formula; symmetry; functional; remark; CrSe2–CrTe2 mixing energy (Pa-3 endmembers as reference) [meV/atom]
ordered CrTe0.75Se1.25; No. 146; HSE; doubtful; -7.712